Calculated properties

| crystal | case | theory | remark | result |
|---|---|---|---|---|
| a free-standing (011) film of 12 cation layers cut from polar orthorhombic (Pca21) Hf0.5Zr0.5O2 | polar axis c, Hf and Zr in alternate planes, bare | r2SCAN+rVV10 | not checked against measurements; it may have no barrier to the lower form; only metastable; the k-mesh can miss a band edge | ionisation potential at the positive polar surface 3.39 eV; ionization potential (IP) of the negative polar face 6.39 eV; electron affinity of the positive polar surface 1.80 eV; E_ea (negatively polarised face) 4.79 eV; theoretical E_gap (counting any surface states) 1.59 eV |
| unsupported (101) slab of rutile GeO2 (space group P42/mnm) containing 6 cation layers | 6 adsorbed H2O per face in a 2×1 cell (46 Å²) | one-shot HSE06 on r2SCAN+rVV10 orbitals and geometries | not checked against measurements; some molecules are loosely bound and turn easily; sensitive to the arrangement of H; the k-mesh can miss a band edge | E_vac − E_VBM averaged over both surfaces 7.26 eV; EA (average of both surfaces) 3.14 eV; theoretical E_gap (counting any surface states) 4.12 eV |
| freestanding anatase-phase (I41/amd) TiO2 nanosheet with (101) faces and 6 cation layers | 2×1 cell, bare, 2 Ga and 1 V_O per 39 Å² cell with Ga substituted for Ti, dopants in the middle layers | one-shot HSE06 on r2SCAN+rVV10 orbitals and geometries | not checked against measurements; the k-mesh can miss a band edge | E_vac − E_VBM at the surface with the higher E_vac 8.44 eV; ionization potential (IP) at the face with the lower vacuum level 8.38 eV |
| a free-standing (101) film of 6 cation layers cut from tetragonal (P42/nmc) Hf0.5Zr0.5O2 | indexed on a 3.6 × 3.6 × 5.2 Å cell, Hf and Zr in alternate planes, bare, doped with 1 La for Hf and 1 F for O per 45 Å² cell, dopants in the outermost cation layer | one-shot HSE06 on r2SCAN+rVV10 orbitals and geometries | not checked against measurements; the doped film is only metastable; the k-mesh can miss a band edge | IE (dopant-side face) 7.42 eV; far-side ionization potential (IP) 7.89 eV; EA (surface nearest the dopants) 1.81 eV; electron affinity of the far surface 2.28 eV; theoretical E_gap (counting any surface states) 5.61 eV |
| Pbcn HfO2 (010) slab in vacuum (6 cation layers) | reference cell for hkl: 4.9 × 5.7 × 5.2 Å, adsorbate loading per face: 1 H2O per 25 Å² | r2SCAN+rVV10 | the same calculation in HSE06 missed its lab check; it may have no barrier to the lower form; sensitive to the arrangement of H; only metastable; the k-mesh can miss a band edge | ionization energy from the bulk VBM averaged over both surfaces 7.26 eV |
| vacuum-separated ZrO2 (011) slab containing 8 cation planes and constructed from the non-centrosymmetric orthorhombic structure (space group Pca2_1) | polar axis along c, under -3% biaxial strain, clean surfaces | r2SCAN+rVV10 | the same calculation in HSE06 missed its lab check; it may have no barrier to the lower form; only metastable; the k-mesh can miss a band edge | ionisation energy I from bulk E_v at the surface with positive bound charge 6.48 eV; ionization energy from the bulk VBM at the negative polar surface 7.76 eV |
| antipolar Pbca ZrO2 (001) slab in vacuum (6 cation layers) | indexed with a = 10.1 Å, b = 5.3 Å, c = 5.1 Å, no adsorbates, Y-doped in the first cation layer, 2 Y on Zr sites and 1 O vacancy per 53 Å² cell | r2SCAN+rVV10 | not checked against measurements; includes a lasting rearrangement of the host; the k-mesh can miss a band edge | IE (dopant-side face) 6.82 eV; far-side ionization potential (IP) 6.85 eV; EA (surface nearest the dopants) 3.08 eV; electron affinity of the far surface 3.11 eV; theoretical E_gap (counting any surface states) 3.74 eV |
| unsupported (110) slab of rutile SnO2 (space group P42/mnm) containing 4 cation layers | 2 adsorbed NH3 per face in a 2×1 cell (43 Å²) | r2SCAN+rVV10 | the same calculation in HSE06 missed its lab check; sensitive to the arrangement of H; the k-mesh can miss a band edge | ionization energy from the bulk VBM averaged over both surfaces 5.59 eV |
| a free-standing (01-11) film of 6 cation layers cut from hexagonal (P-3m1) La2O3 | indexed on a 3.9 × 3.9 × 6.1 Å cell, 2×1 cell, with 3 HF taken up on each face per 55 Å² cell | one-shot HSE06 on r2SCAN+rVV10 orbitals and geometries | this method missed its lab check; sensitive to the arrangement of H; the k-mesh can miss a band edge | ionization energy from the bulk VBM averaged over both surfaces 6.46 eV |
| vacuum-separated ZrO2 (001) slab containing 6 cation planes and constructed from the non-centrosymmetric orthorhombic structure (space group Pca2_1) | [001] polar axis, 1×2 in-plane cell, 2 × (OH⁻ added to the positive side, H⁺ to the negative side), 2 × Zr→In substitution and 1 × O vacancy in each 53 Å² cell, dopants at mid-thickness | one-shot HSE06 on r2SCAN+rVV10 orbitals and geometries | not checked against measurements; sensitive to the arrangement of H; the k-mesh can miss a band edge | ionisation potential at the positive polar surface 7.35 eV; ionization potential (IP) of the negative polar face 7.79 eV; electron affinity of the positive polar surface 2.14 eV; E_ea (negatively polarised face) 2.58 eV; theoretical E_gap (counting any surface states) 5.21 eV |
| 7-cation-layer free-standing (100) slab of NaCl-type MgO (Fm-3m) | dopants in the surface cation layer: 1 Be for Mg in a bare 3×3 cell of 79 Å² | r2SCAN+rVV10 | not checked against measurements; the k-mesh can miss a band edge | IE (dopant-side face) 5.21 eV; far-side ionization potential (IP) 4.94 eV; EA (surface nearest the dopants) 1.46 eV; electron affinity of the far surface 1.19 eV; theoretical E_gap (counting any surface states) 3.75 eV |
| a free-standing (111) film of 6 cation layers cut from polar orthorhombic (Pca21) ZrO2 | polar axis c, with 1 × (OH⁻ added on the positive face and H⁺ added on the negative face), doped with 2 La for Zr and 1 O vacancy per 46 Å² cell, dopants in the outermost cation layer at the polarization's negative face | one-shot HSE06 on r2SCAN+rVV10 orbitals and geometries | not checked against measurements; includes a lasting rearrangement of the host; sensitive to the arrangement of H; the k-mesh can miss a band edge | ionisation potential at the positive polar surface 7.29 eV; ionization potential (IP) of the negative polar face 6.26 eV; electron affinity of the positive polar surface 2.04 eV; E_ea (negatively polarised face) 1.01 eV; theoretical E_gap (counting any surface states) 5.26 eV |
| unsupported (110) slab of rutile TiO2 (space group P42/mnm) containing 6 cation layers | 2×1, no adsorbates, 1 Ta_Ti + 1 N_O / 38 Å², dopants in cation layer 2 counted from the surface | one-shot HSE06 on r2SCAN+rVV10 orbitals and geometries | not checked against measurements; the k-mesh can miss a band edge | IE (dopant-side face) 8.14 eV; far-side ionization potential (IP) 8.03 eV |
| free-standing (100) ZnO slab (bct, P42/mnm) comprising 6 cation layers | indexing cell 5.5 × 5.5 × 3.3 Å, surface cell 2×1, HF coverage per face: 2 per 36 Å² | one-shot HSE06 on r2SCAN+rVV10 orbitals and geometries | this method missed its lab check; sensitive to the arrangement of H; the k-mesh can miss a band edge | ionization energy from the bulk VBM averaged over both surfaces 8.18 eV |
| slab model of the monoclinic ZrO2 (-111) surface (P21/c, free-standing, 6 cation layers) | clean film with 1 Zn on the Zr sublattice and 1 O vacancy per cell (A = 44 Å²), Zn in the center layers | r2SCAN+rVV10 | not checked against measurements; the k-mesh can miss a band edge | E_vac − E_VBM at the surface with the higher E_vac 6.84 eV; ionization potential (IP) at the face with the lower vacuum level 6.45 eV; EA (higher-vacuum-level surface) 3.15 eV; E_EA on the low-vacuum-level side of the slab 2.76 eV; theoretical E_gap (counting any surface states) 3.69 eV |
| unsupported w-AlN(0001) film (P6_3mc, 6 cation layers) | 2×2 cell, with 1 × (Cl⁻ added on the positive face and H⁺ added on the negative face) per 33 Å² cell, faces named by its polarization as cut | HSE06 on r2SCAN+rVV10 geometries | not checked against measurements; the film left that phase as it relaxed, and what it became depends on the search; sensitive to the arrangement of H; the k-mesh can miss a band edge | ionisation potential at the positive polar surface 8.34 eV; ionization potential (IP) of the negative polar face 4.26 eV; electron affinity of the positive polar surface 5.15 eV; E_ea (negatively polarised face) 1.07 eV; theoretical E_gap (counting any surface states) 3.19 eV |
| a free-standing (111) film of 5 cation layers cut from cubic (fluorite, Fm-3m) CeO2 | with 2 × (O added as a peroxide) on each face per 51 Å² cell | one-shot HSE06 on r2SCAN+rVV10 orbitals and geometries | this method missed its lab check; the k-mesh can miss a band edge | ionization energy from the bulk VBM averaged over both surfaces 8.02 eV |
| unsupported 6-cation-layer slab model of the brookite TiO2 (001) surface | Miller indices refer to a 9.2 × 5.4 × 5.1 Å cell, 1 O per 50 Å² cell on each surface replaced by 2 Cl each | one-shot HSE06 on r2SCAN+rVV10 orbitals and geometries | not checked against measurements; the k-mesh can miss a band edge | E_vac − E_VBM averaged over both surfaces 9.21 eV |
| a free-standing (-111) film of 6 cation layers cut from monoclinic (P21/c) Hf0.5Zr0.5O2 | Hf and Zr in alternate planes, with 2 H2O taken up on each face, doped with 2 Gd for Hf and 1 O vacancy per 44 Å² cell, dopants in the second cation layer at the face with the higher vacuum level before doping | r2SCAN+rVV10 | not checked against measurements; sensitive to the arrangement of H; the k-mesh can miss a band edge; 4f levels left out | vacuum level minus VBM at the face whose vacuum level was higher before doping 6.15 eV; ionisation potential at the surface with the lower vacuum level before doping 6.54 eV; EA on the side with the higher vacuum level before dopant incorporation 1.81 eV; electron affinity at the face with the lower vacuum level before doping 2.20 eV; theoretical E_gap (counting any surface states) 4.34 eV |
| slab model of the monoclinic ZrO2 (-111) surface (P21/c, free-standing, 6 cation layers) | with 2 H2O taken up on each face, doped with 1 Ti for Zr per 44 Å² cell, dopants in the second cation layer | r2SCAN+rVV10 | not checked against measurements; sensitive to the arrangement of H; the k-mesh can miss a band edge | IE (dopant-side face) 6.71 eV; far-side ionization potential (IP) 6.52 eV; EA (surface nearest the dopants) 3.26 eV; electron affinity of the far surface 3.07 eV; theoretical E_gap (counting any surface states) 3.45 eV |
| freestanding 6-cation-layer (100) slab cleaved from bulk C2/m β-Ga2O3 | indexing cell 12.2 × 3.0 × 5.8 Å, surface cell 2×1, H2O coverage per face: 5 per 35 Å² | r2SCAN+rVV10 | not checked against measurements; some molecules are loosely bound and turn easily; sensitive to the arrangement of H; the k-mesh can miss a band edge | E_vac − E_VBM at the surface with the higher E_vac 5.76 eV; ionization potential (IP) at the face with the lower vacuum level 5.70 eV; EA (higher-vacuum-level surface) 2.62 eV; E_EA on the low-vacuum-level side of the slab 2.57 eV; theoretical E_gap (counting any surface states) 3.13 eV |
| free-standing θ-Al2O3(001) slab (C2/m) with 4 cation layers | clean slab, indexed to a 11.8 × 2.9 × 5.6 Å bulk cell | HSE06 on r2SCAN+rVV10 geometries | this method missed its lab check; it may have no barrier to the lower form; only metastable; the k-mesh can miss a band edge | ionisation energy from the bulk band edge (face with the higher vacuum level) 10.72 eV; bulk-referenced ionization potential on the side with the lower vacuum level 8.29 eV |
| unsupported 6-cation-layer ZrO2 (101) slab cleaved from the tetragonal P42/nmc phase | indexed on a 3.6 × 3.6 × 5.2 Å cell, with 2 H2O taken up on each face, doped with 1 Sr for Zr and 1 O vacancy per 45 Å² cell, dopants in the second cation layer | one-shot HSE06 on r2SCAN+rVV10 orbitals and geometries | not checked against measurements; includes a lasting rearrangement of the host; sensitive to the arrangement of H; the k-mesh can miss a band edge | IE (dopant-side face) 6.85 eV; far-side ionization potential (IP) 7.71 eV; EA (surface nearest the dopants) 1.53 eV; electron affinity of the far surface 2.38 eV; theoretical E_gap (counting any surface states) 5.33 eV |
| vacuum-separated Hf0.5Zr0.5O2 (001) slab containing 6 cation planes and constructed from the non-centrosymmetric orthorhombic structure (space group Pca2_1) | polar along c, Hf and Zr alternating plane by plane, 1×2 supercell, 2 OH⁻ added to the positive end and 2 H⁺ added to the negative end of the polarization, 2 Nd replacing Hf and 1 missing O per 53 Å² cell, dopants placed in the outermost cation layer at the negative end | r2SCAN+rVV10 | not checked against measurements; sensitive to the arrangement of H; the k-mesh can miss a band edge; 4f levels left out | ionisation potential at the positive polar surface 6.69 eV; ionization potential (IP) of the negative polar face 5.34 eV; electron affinity of the positive polar surface 2.66 eV; E_ea (negatively polarised face) 1.31 eV; theoretical E_gap (counting any surface states) 4.03 eV |